## Tl5Po2Cl in I4/mcm
r2SCAN+rVV10 results
normalized first moment of the occupied Cl 3p projected density of states about the VBM: -3.30 eV